{"formula": "K4O5Rb2Zn2", "sg": "C2/m, no. 12", "xc": "r2SCAN shifted to the HSE06 gap", "photon energy at which the direct absorption coefficient reaches 1 μm⁻¹ [eV]": 3.03, "computed onset energy in excess of the band gap Eg [eV]": 0.07, "photon energy at which the direct absorption coefficient reaches 10 μm⁻¹ [eV]": 4.16, "optical absorption coefficient for vertical transitions at a wavelength of 589 nm [per μm]": 0.00, "ideal solar cell efficiency η (thickness L = 0.5 μm, direct absorption) [%]": 4.1}
{"formula": "LaPd6Sn", "sg": "P4/mmm, no. 123", "xc": "r2SCAN", "shear modulus [GPa]": 47.3, "E [GPa]": 127, "Poisson ratio (ν)": 0.34, "density [g/cm³]": 10.7, "incompressibility K [GPa]": 136, "universal anisotropy index A^U": 0.20}
{"formula": "HfNiGa", "sg": "P-62m", "xc": "r2SCAN", "reflectivity at 450 nm [%]": 53, "reflectivity at 550 nm [%]": 55, "reflectivity at 633 nm [%]": 53, "reflectivity at 650 nm [%]": 52}
{"formula": "AsNiPd", "sg": "P-62m, no. 189", "xc": "r2SCAN", "reflectivity at 450 nm [%]": 50, "reflectivity at 550 nm [%]": 51, "reflectivity at 633 nm [%]": 53, "reflectivity at 650 nm [%]": 53}